First-principles data

When oxygen vacancy (V_O) close to the interface between amorphous HfO2 and amorphous In2O3 (with the Fermi level at the a-In2O3 VBM and O2 molecules as reference state, 0.3 Å into a-In2O3 from interface 2, bonds to 2 hafnium and 2 indium) is calculated with HISS (remark: one site in one model; not checked against measurements), the formation energy (charge 0) is 4.71 eV.
We ran DD-PBE0 on interstitial oxygen in amorphous gallium zinc oxide (Ga:Zn = 2:1) (at a site where it rests at charge 0 as a peroxide ion, with O bonded to Ga at 1.89 Å, Ga at 2.00 Å, Zn at 2.45 Å, and O bonded to Zn at 1.97 Å, Ga at 2.07 Å, Fermi level at the conduction band minimum, against ½O2) (remark: a learned potential made the glass; not checked against measurements, and a related check on crystals missed; one site in one model) and found that its formation energy (charge 0) is 1.12 eV and its formation energy (charge -2) is -2.86 eV.
When atomic H adsorbed on Si-terminated CoSi2(111) precovered with 5.4 SiCl per nm² (1.12 nm² cell) is calculated with r2SCAN+rVV10//rev-vdW-DF2 (remark: the same calculation in rev-vdW-DF2 missed its lab check on clean surfaces), the formation energy (against H2(g)) is -0.35 eV and the change in adsorption energy from the clean surface (positive if weaker) is 0.15 eV.
When an O vacancy near an interface of the HfO2/SiO2/Si(110) stack (1.6 Å into the amorphous SiO2 from interface 2, the first interface of SiO2 with HfO2, at a site bonded to 2 Si, Fermi level at the VBM of Si, against O2 molecules) is calculated with r2SCAN meta-GGA (remark: one site in one model; not converged with the cell's size; not checked against measurements), the formation energy (charge +2) is 7.30 eV and the formation energy (charge +1) is 7.46 eV.
We ran HSE06 (relaxed in HSE06) on interstitial Cl in amorphous InGaZnO4 (cooling rate of 270 × 10¹² K/s) (where the charge -1 state is a chloride ion with Cl bound to one In at 2.58 Å and another at 2.71 Å, Fermi energy at the conduction band edge, relative to half a Cl2 molecule) (remark: a learned potential made the glass; not checked against measurements; one site in one model) and found that its formation energy (charge -1) is -1.59 eV.
When cyclo[CH(SiH)CHCHCHCH] adsorbed on Sc/Si-terminated ScSi(010) (axes c < a < b) is calculated with RPBE//rev-vdW-DF2 (remark: the same calculation in rev-vdW-DF2 missed its lab check; the program warned about an electronic state), the formation energy (against SiH4(g), CH4(g) and H2(g)) is 6.27 eV.
We ran RPBE//rev-vdW-DF2 on CH3C(CH2)(O)C(CH)CH2 adsorbed on Ru(10-11) (remark: the same calculation in rev-vdW-DF2 missed its lab check) and found that its formation energy (against CH4(g), H2O(g) and H2(g)) is 6.89 eV.
When CHCHCHCHC adsorbed on the Al/Ni-terminated NiAl(110) surface is calculated with RPBE//rev-vdW-DF2 (remark: the same calculation in rev-vdW-DF2 missed its lab check), the formation energy (against CH4(g) and H2(g)) is 7.81 eV.
We ran rev-vdW-DF2 on NH2 adsorbed on the Si-terminated C54 TiSi2(111) surface (remark: this method missed its lab check) and found that its formation energy (against NH3(g) and H2(g)) is -0.77 eV.
When F on O's site in amorphous In-Zn oxide (In:Zn = 1:2) (at an O site originally bonded to Zn at 1.95 Å, Zn at 1.98 Å, In at 2.17 Å, In at 2.28 Å, Fermi level at the conduction band minimum, against ½F2 and ½O2) is calculated with r2SCAN meta-GGA (remark: a learned potential made the glass; not checked against measurements; one site in one model; in a larger cell the conduction band may take its electrons), the formation energy (charge -1) is 0.79 eV.
When oxygen interstitial defect in amorphous In-Ga-Zn oxide of metal composition In:Ga:Zn = 2:3:1 (at a site where it rests at charge 0 as a peroxide ion, with O bonded to Ga at 2.06 Å, Ga at 2.24 Å, In at 2.28 Å, and O bonded to In at 2.19 Å, In at 2.45 Å, Fermi level at the conduction band minimum, against ½O2) is calculated with HISS (remark: a learned potential made the glass; not checked against measurements, and a related check on crystals missed; a single hole may be bound too weakly; one site in one model), the formation energy (charge -1) is -0.54 eV.
When SiBr3 adsorbed on Si-terminated ZrSi2(021) (axes c < a < b) is calculated with RPBE//rev-vdW-DF2 (remark: the same calculation in rev-vdW-DF2 missed its lab check), the formation energy (against HBr(g), SiH4(g) and H2(g)) is -2.33 eV.
We ran rev-vdW-DF2 on CH2CHCH2 adsorbed on Ni-terminated δ-Ni2Si(100) (axes b < a < c) (remark: this method missed its lab check) and found that its formation energy (against CH4(g) and H2(g)) is 1.94 eV.
We ran rev-vdW-DF2 on CH3CHOH on Br-precovered Mo(110) (5.3 Br/nm²) (slab area 1.12 × 10⁻¹⁴ cm² per cell) (remark: this method missed its lab check on clean surfaces; the layer rearranges into a higher form than its reference, and a lower one may exist) and found that its formation energy (against CH4(g), H2O(g) and H2(g)) is 1.58 eV and its change in adsorption energy from the clean surface (positive if weaker) is 0.59 eV.
We ran HSE06 (relaxed in HSE06) on interstitial Cl in amorphous Ga2O3 (at a site where it rests at charge -1 as a chloride ion, with Cl bonded to Ga at 2.35 Å, Ga at 2.55 Å, Fermi level at the conduction band minimum, against ½Cl2) (remark: a learned potential made the glass; not checked against measurements; one site in one model) and found that its formation energy (charge -1) is -0.63 eV.
When an O vacancy near the SiO2/4H-SiC interface on the polar basal-plane faces (5.3 Å into the amorphous SiO2 from interface 2, the C face, (000-1), of 4H-SiC against SiO2, at a site bonded to 2 Si, Fermi level at the VBM of 4H-SiC, against O2 molecules) is calculated with HISS (remark: one site in one model; not checked against measurements), the formation energy (charge +2) is 4.21 eV, the formation energy (charge +1) is 5.64 eV and the formation energy (charge 0) is 5.92 eV.